DFT results

1. BaPtIrSi2 (I-4m2): GGA-PBEsol c33 65.41 GPa, c44 51.89 GPa, Voigt-Reuss-Hill Poisson ratio ν_VRH 0.226, longitudinal sound speed in the polycrystalline material 3.932 km/s, polycrystalline transverse sound velocity 2.339 km/s, Debye characteristic temperature from elastic data 282.8 K
2. rhombohedral Ga2CaGeO6 (R-3): r²SCAN c33 163.0 GPa, c44 39.80 GPa, Voigt-Reuss-Hill Poisson ratio ν_VRH 0.272, longitudinal sound speed in the polycrystalline material 6.743 km/s, polycrystalline transverse sound velocity 3.772 km/s, Debye characteristic temperature from elastic data 544.9 K
3. trigonal TiMo4SSe9 (P3m1): rVV10 c33 47.21 GPa, c44 13.46 GPa, Voigt-Reuss-Hill Poisson ratio ν_VRH 0.254
4. KLaSn2O6 (P4/mmm): GGA-PBEsol c33 301.0 GPa, c44 76.72 GPa, Voigt-Reuss-Hill Poisson ratio ν_VRH 0.264, longitudinal sound speed in the polycrystalline material 6.573 km/s, polycrystalline transverse sound velocity 3.720 km/s, Debye characteristic temperature from elastic data 518.6 K